formula  case  method  remark  vertical photoionisation energy for electron release from charge state 0 [eV]  vertical emission energy for radiative hole capture at charge state 0 [eV]
α-beryllium oxide  F<sub>O</sub> defect, net spin moment: 0 μB for charge +1, 1 μB for charge 0  r2SCAN meta-GGA  one charge is never the lowest (negative U); such energies were too low in their lab check  3.86  4.70